DFT results

Q: What does PET-OMat-S (machine-learned potential) give for MnRu4CuGa2 (P4/mmm, tetragonal)?
A: The bulk modulus is 209 GPa.